DFT results

Q: What does WC give for the (100) surface of Pt2NiZn in I4/mmm (9.7 Å film) (remark: doubtful: it includes the strain energy of another functional's geometry)?
A: The surface energy per unit area is 2.04 J m⁻².